Within DFT (r2SCAN), NbNi2Zn3 [P4/mmm] is found to have an out-of-plane (c-axis) ρλ product of 14.31 10⁻¹⁶ Ω m².
Pd3S2 [R32] was studied in DFT (r2SCAN), where its atomic volume equals 17.2 Å³ per atom.
the gadolinium gallium oxide Gd3GaO [#221] was studied in PBEsol+U (remark: not the ground state), where its atomic volume equals 21.0 Å³ per atom.
Within DFT-PBEsol, Nb3Ru2Mo2 [R-3m] (remark: without LO-TO splitting) is found to have a highest Γ-point phonon frequency of 236 cm⁻¹.
Within hybrid DFT (HSE06), CsCu3SSe [#156] is found to have a θ_D from the mean sound velocity of 138.9 K.
CuInSiTe4 [I-4] was studied in DFT (r2SCAN), where its ΔH_f equals -0.25 eV/atom.
SrMgAg2AlIn [#12] was studied in hybrid DFT (HSE06), where its computed bandgap energy equals 0.00 eV.
the barium strontium gallium oxide BaSrGa4O8 [#162] was studied in DFT (r2SCAN), where its effective mass of electrons equals 0.36 mₑ.
Within r²SCAN+rVV10, the cobalt aluminum silicide Co2AlSi2 [#164] is found to have an atomic volume of 12.0 Å³ per atom.
Within DFT (r2SCAN), L12-ordered CoPt3 (under +1.2% shear between [110] and [001]) (remark: without LO-TO splitting) is found to have a highest Γ-point phonon frequency of 200 cm⁻¹.
Within DFT-PBEsol, the magnesium mercury sulfide Mg3HgS4 [#215] is found to have an effective mass of electrons of 0.20 mₑ.
Within DFT (r2SCAN), YAgSe2 [C2/m] is found to have a shortest Y–neighbor distance in the first coordination shell of 2.865 Å and a longest Y bond length in the first coordination shell of 2.889 Å.
Within DFT (LDA), Cd2PbS2Te [#119] is found to have an atomic volume of 29.8 Å³ per atom.
Within DFT-PBEsol, Ca2SiTe4 [#121] (remark: doubtful: the cell is unstable against strain in DFT) is found to have a C11 of 24.82 GPa, a C12 of 6.43 GPa, a C13 of 4.84 GPa, a C33 of 8.37 GPa and a C44 of -3.97 GPa.
L12 PtNi3 [#221] ((110) in-plane biaxial strain of +1%) was studied in DFT-PBEsol, where its lowest optical phonon frequency at Γ (imaginary shown as negative) equals 153.4 cm⁻¹.
Within DFT (LDA), NaRa2O6Br [#225] (lattice parameters set to NaRa2O6I values) is found to have a computed bandgap energy of 0.53 eV.
Within DFT-PBEsol, the hafnium tantalum nitride Hf3TaN4 [#25] (+1.5% axial strain in the [100] direction) is found to have an electron-phonon coupling strength λ of 0.424 and a 300 K electron mean free path of 7.003 nm.
Within r²SCAN+rVV10, Ta2VSi2Ge [#65] is found to have an atomic volume of 15.0 Å³ per atom.
AlB2-type HfB2 [#191] (-3% axial strain in the [11-20] direction) was studied in WC, where its computed bandgap energy equals 0.00 eV. When unstrained HfB2 (P6/mmm) is measured, the band gap is 0 eV (a metal, no gap).
Within hybrid DFT (HSE06), NbFe5 [F-43m] (at 6 GPa) is found to have a D(E) averaged from about 0.2 eV below to about 0.2 eV above E_F of 0.230 states/eV per atom, a spin polarization P close to the Fermi level of 12.55 % and a highest spin magnetic moment among all atomic sites of 3.364 Bohr magnetons.
the barium zinc fluoride Ba2ZnF6 [#164] (-0.75% axial strain in the [0001] direction) was studied in N12, where its one-third of the trace of the high-frequency dielectric tensor equals 2.557, its static refractive index n(0) averaged over directions equals 1.599 and its birefringence (n_e − n_o) equals -0.001.
the scandium telluride Sc3Te [#63] was studied in DFT (r2SCAN), where its ΔH_f equals -0.69 eV/atom.
Within hybrid DFT (HSE06), the lutetium nitride Lu2N [#166] is found to have a D(E) averaged from about 0.2 eV below to about 0.2 eV above E_F of 0.528 states/eV per atom, a mean Fermi velocity ⟨v_F⟩ of 4.280 10⁵ m/s, a G_VRH of 46.39 GPa, a VRH Young's modulus of 120.1 GPa, a C11 of 213.3 GPa and a C12 of 66.69 GPa.
Within DFT (LDA), La2AgCu3 intermetallic [#25] is found to have a D(E) averaged from about 0.2 eV below to about 0.2 eV above E_F of 0.660 states/eV per atom.